Computed values

[GGA-PBEsol] Mg2H2O3, sheet, +3% biaxial strain in its plane: ionization potential (IP) = 3.9 eV
[PBE+D3(BJ)] Ga6Se5S in Cm, monoclinic: cell volume per atom = 24 Å^3/atom
[GGA-PBE] SnGe7 in I-42m: unit-cell edge length a = 5.879 Å, lattice constant c = 11.74 Å, crystal density = 5.132 g/cm3, mean distance to the closest neighbouring atom = 2.520 Å
[mBJ] Mg2HgO3 in Immm: electron effective mass m* = 0.33 m0